DFT results

Cl substituting for Ni at the coincidence interface of NiAl(110) with O-terminated α-quartz SiO2(0001), most stable site, one solute atom per 1.74 nm², matched at 15:8 surface cells, rotated by 30°, SiO2 strained by 2.9% and 0.8% / r²SCAN (remark: an idealized interface, with no sites tried inside the SiO2; the partner has distorted) / shortest Cl-Ni distance from the solute 2.25 Å / shortest Cl-Al distance from the solute 2.39 Å / shortest Cl-O distance from the solute 2.86 Å / Bader charge of the Cl solute -0.78 e / Voronoi volume of the Cl solute 19.2 Å³
Cl substituting for Al at the Σ7 (321)[-111] symmetric tilt grain boundary in CsCl-type NiAl, most favorable segregation site, 1 solute per 0.92 nm² / r²SCAN / shortest Cl-Ni distance from the solute 2.21 Å / shortest Cl-Al distance from the solute 2.39 Å / Bader charge of the Cl solute -0.79 e / Voronoi volume of the Cl solute 14.9 Å³